Computed values

Compound & Case & Functional & Remark & Result \\
\hline
SiH₃SiH₂_ad → SiH₃_ad + SiH₂_ad on Cl-precovered Mo₃Si(110) (Si-term., 4.4 Cl_ad/nm²) & 1.35 nm² surface supercell & RPBE//rev-vdW-DF2 & - & activation barrier for the back reaction starting from separately adsorbed products 0.78 eV; change in transition-state energy from the clean surface, with both energies relative to the gas -0.09 eV \\
bond scission HCHO(a) → HCO(a) + H(a) on Ru(0001) with an ethylbenzene adlayer of 1.3 molecules/nm² & 1.59 nm² cell, PhEt: ethylbenzene & rev-vdW-DF2 & this method missed its lab check on clean surfaces' barriers; an adsorbed state may be short-lived & activation barrier for the back reaction starting from separately adsorbed products 0.60 eV \\
SiH₄* dissociating into SiH₃* and H* on Ru/Si-terminated RuSi (CsCl type) (110) precovered with 6.2 CO per square nanometre & 0.97 nm² surface supercell & rev-vdW-DF2 & this method missed its lab check on clean surfaces' barriers & activation barrier for the back reaction starting from separately adsorbed products 0.92 eV; transition-state level on the energy profile, with the gas-phase reactant as zero -0.31 eV; change in transition-state energy from the clean surface, with both energies relative to the gas 0.90 eV \\
the reaction Ir(cyclo[CCH2CH2CHCHCH2CH2CH])* → Ir* + cyclo[CCH2CH2CHCHCH2CH2CH]* on Ir(111) precovered with 3.9 N per nm² & 1.03 nm² cell & rev-vdW-DF2 & this method missed its lab check on clean surfaces' barriers; the layer rearranges into a higher form than its reference, and a lower one may exist; a lower path may have been missed; DFT didn't follow the whole path; the saddle is mainly another motion than the bond's breaking & activation barrier for the back reaction starting from separately adsorbed products 1.47 eV \\
Ni(CO)₄* → Ni(CO)₃* + CO* on the Al/Ni-terminated NiAl(110) surface with 12.8 preadsorbed Al atoms/nm² & 0.94 nm² surface supercell & rev-vdW-DF2 & this method missed its lab check on clean surfaces' barriers; the surface itself rearranges; the saddle has no imaginary mode on a rigid slab & activation barrier for the back reaction starting from separately adsorbed products 0.90 eV \\
reaction Mo((CH₃)₃CN)2(N(CH₃)₂)2* → Mo((CH₃)₃CN)2(CH₃NCH₂)(N(CH₃)₂)* + H* on Mo(110) precovered with 24.0 B per nm² & 1.75 nm² surface supercell & r2SCAN+rVV10//rev-vdW-DF2 & the same calculation in rev-vdW-DF2 missed its lab check on clean surfaces' barriers; the search may have missed a lower arrangement of the layer; the products may have a lower form, or attract & activation barrier for the back reaction starting from separately adsorbed products 0.89 eV \\
the reaction SiH3CH3* → CH3* + SiH3* on Si-terminated CoSi2(111) precovered with 16.1 Si per nm² & 1.12 nm² cell & RPBE//rev-vdW-DF2 & - & activation barrier for the back reaction starting from separately adsorbed products 2.55 eV; transition-state level on the energy profile, with the gas-phase reactant as zero 1.90 eV; change in transition-state energy from the clean surface, with both energies relative to the gas -0.20 eV \\
the reaction Rh(cyclo[CCH2CH2CHCHCH2CH2CH])* → Rh* + cyclo[CCH2CH2CHCHCH2CH2CH]* on Rh(211) precovered with 15.0 O per nm² & 1.07 nm² cell & rev-vdW-DF2 & this method missed its lab check on clean surfaces' barriers; the surface itself rearranges; the layer rearranges into a higher form than its reference, and a lower one may exist; the search may have missed a lower arrangement of the layer; a lower path may have been missed; only an estimate, as no saddle converged & activation barrier for the back reaction starting from separately adsorbed products 1.00 eV \\
reaction SiH₃Cl* → SiH₃* + Cl* on Si-terminated NiSi₂(111) precovered with 1.7 PF₃ per nm² & 1.15 nm² surface supercell & rev-vdW-DF2 & this method missed its lab check on clean surfaces' barriers; an adsorbed state may be short-lived; only an estimate, as no saddle converged & activation barrier for the back reaction starting from separately adsorbed products 1.47 eV \\
the reaction SiH2I2* → SiH2I* + I* on Si-terminated NbSi2(10-12) precovered with 13.7 Si per nm² & 1.53 nm² cell & rev-vdW-DF2 & this method missed its lab check on clean surfaces' barriers; the surface itself rearranges; the layer has a lower arrangement that the search missed & activation barrier for the back reaction starting from separately adsorbed products 1.29 eV \\
reaction Si3H8* → SiH3SiH2SiH2* + H* on Si-terminated MnP-type RhSi(011) (axes b < a < c) precovered with 4.4 PF3 per nm² & 1.58 nm² surface supercell & r2SCAN+rVV10//rev-vdW-DF2 & the same calculation in rev-vdW-DF2 missed its lab check on clean surfaces' barriers; the saddle has no imaginary mode on a rigid slab; the top lies below the separated reactants or products & activation barrier for the back reaction starting from separately adsorbed products 0.65 eV \\